Calculated properties

CdZnTe2 [R3m], (11-20) surface, 4.5 Å film / GGA-PBE / computed band gap 2.1 eV
CoPd [#166], (11-20) surface, 9.2 Å film / DFT-LDA / computed band gap 0.0 eV; vs measured: bulk Pd0.5Co0.5 (alloy): band gap = 0 eV (metallic, no gap)
ordered Sn0.25Si0.75 [#42], (100) surface, 8.1 Å film, hydrogen-capped / HSE06@PBE / computed band gap 1.7 eV
rubidium silicofluoride [#225] / GGA-PBE / computed band gap 7.0 eV
CsCl-type CoFe / r²SCAN / computed band gap 0.0 eV; vs measured: CoFe (phase not stated): band gap = 0 eV (metallic, no gap)
Pt3In5Ga [#119], (100) surface, 4.5 Å film / GGA-PBE / computed band gap 0.0 eV
wurtzite aluminum monophosphide, (10-10) surface, 6.7 Å film / PBE+D3 / computed band gap 1.9 eV; vs measured: bulk AlP (F-43m): band gap = 2.45 eV (300 K, indirect)
GeCrTe3, sheet / PBE+U / computed band gap 0.5 eV